DFT results

DFT (r2SCAN) predicts that TaVCo (P4/nbm) has an electronic DOS in a window of about ±0.4 eV centered on the Fermi energy of 1.021 states/eV per atom.
DFT (LDA) gives CH4 (I-43m) (under an applied pressure of 0.5 GPa) (remark: doubtful: the pseudopotential, basis or grid may have caused an error) a directionally averaged hole effective mass (harmonic mean) of 1.330 mₑ.
MACE-MPA-0 (machine-learned potential) predicts that Zr2Ti2S7Se (Cm) has a Voigt–Reuss–Hill shear modulus of 25.28 GPa, a modulus of elasticity (Hill average) of 63.70 GPa, a Poisson's ratio (Voigt–Reuss–Hill average) of 0.260, a longitudinal sound velocity v_l (polycrystalline) of 4.663 km/s, a shear sound speed (polycrystalline) of 2.656 km/s and a θ_D from elastic constants of 311.5 K.
hybrid DFT (HSE06) gives MoZn5 (P-62m) a C33 of 217.9 GPa, a C44 of 64.23 GPa, a Poisson's ratio (Voigt–Reuss–Hill average) of 0.316, a longitudinal sound velocity v_l (polycrystalline) of 4.559 km/s, a shear sound speed (polycrystalline) of 2.364 km/s and a θ_D from elastic constants of 321.9 K.